First-principles data

PbSi₃C₄ in P3m1, trigonal, +0.75% uniaxial deformation along [112̄0]
functional: MACE-MPA-0 (machine-learned potential)
remark: without LO-TO splitting
highest phonon wavenumber at q = 0 (without LO–TO splitting): 783 cm⁻¹

SnZr₂NbO₈ in P4̄m2, tetragonal
functional: MACE-MPA-0 (machine-learned potential)
remark: without LO-TO splitting
highest phonon wavenumber at q = 0 (without LO–TO splitting): 625 cm⁻¹

HfSi in Cmmm
functional: PET-OMAD-S (machine-learned potential)
remark: without LO-TO splitting
highest phonon wavenumber at q = 0 (without LO–TO splitting): 331 cm⁻¹

Ca₂CuO₂Br₂, nanosheet, ε_biax = +0.8% in plane
functional: PET-OMAD-S (machine-learned potential)
remark: without LO-TO splitting
highest phonon wavenumber at q = 0 (without LO–TO splitting): 595 cm⁻¹

Bi₄PO₄Br in C2/m, monoclinic
functional: PBE+D3
remark: without LO-TO splitting
highest phonon wavenumber at q = 0 (without LO–TO splitting): 467 cm⁻¹

Sr₃CaSe₄ in Cmmm, orthorhombic, (001) biaxial strain, ε = -2.4%
functional: PET-OMAD-S+D3(BJ) (machine-learned potential)
remark: without LO-TO splitting
highest phonon wavenumber at q = 0 (without LO–TO splitting): 216 cm⁻¹

Li4AsH in I41/a
functional: PBEsol
remark: without LO-TO splitting
highest phonon wavenumber at q = 0 (without LO–TO splitting): 937 cm⁻¹

Zn₂AsI in P6̄m2, hexagonal
functional: PET-OMAD-S (machine-learned potential)
remark: without LO-TO splitting
highest phonon wavenumber at q = 0 (without LO–TO splitting): 193 cm⁻¹